{"formula": "Si0.5Ge0.5(100)-(2×1), with one F on each dimer atom", "case": "etch step (*GeF)(*Si)2SiF + H(g) → (*Si)2SiHF + *GeF• (H• breaking the Si-Ge dimer bond, from the Si side), at a site with one Si that starts bonded to F at 1.60, Si at 2.35, Si at 2.36 and Ge at 2.47 Å, whose 2.47 Å bond breaks, 1.22 nm² cell", "xc": "r²SCAN+rVV10", "remark": "one random arrangement of the alloy", "length of the new Si-H bond in the product [Å]": 1.49}
{"formula": "Si(111):Cl with one Cl per top Si", "case": "etch step (*Si)2SiCl2 + H(g) → (*Si)SiHCl2 + *Si• (H• breaking the Si-Si back bond; once the site has reacted with 1 Cl2), 1.15 nm² surface cell", "xc": "r²SCAN+rVV10", "remark": "an adsorbed atom starts beneath the surface; includes the strain of a crowded layer; its electronic state is in doubt; the path was followed in a higher electronic state", "length of the new Si-H bond in the product [Å]": 1.47}